First-principles data

GdOAt [P4/nmm] was studied in r2SCAN+rVV10, where its number of electrons in occupied 6p states per At atom equals 5.3 and its occupied At 6p band center relative to the valence band maximum equals -1.65 eV.